Simulation summary

## TiSiO4 (P21)
rigid-ion Morse (force field) results
average volume per atom: 20.0 Å³ per atom

## Li₂SeO₄ (P2₁/c, #14)
DFT-PBE results
electron effective mass: 0.73 m_0

## lithium carbide (LiC₆) (P6/mmm, #191), (10-10) facet, t_film = 7.5 Å
PBE+D3(BJ) results
remark: doubtful: it includes the strain energy of another functional's geometry
surface energy per unit area: 4.09 J m-2

## theta-Al₂O₃ (1 1 0) (C2/m, #12), t_film = 11.4 Å
PBE0@PBE results
calculated direct band gap: 5.843 eV
experiment: bulk Al2O3 (α, R-3c): band gap 8.8 eV (300 K)

## Ni₈TiGeSi₆ (R3, #146)
DFT-r2SCAN results
ΔEf: -0.39 eV/atom

## LaTeO (Cmce, #64)
MACE-MPA-0 (machine-learned potential) results
average volume per atom: 23.3 Å³ per atom

## Ga2AlP3 (Cm), neutral Li interstitial, 30-atom cell
PBEsol+D3 results
calculated max. energy gap near EF: 1.434 eV
calculated occupied-unoccupied gap: 0.000 eV

## Ba₂SrCa₁₅ intermetallic (C2/m, #12)
DFT-r2SCAN results
average distance from Sr to its 12 nearest neighbors: 4.008 Å
average distance from Ba to its 12 nearest neighbors: 4.049 Å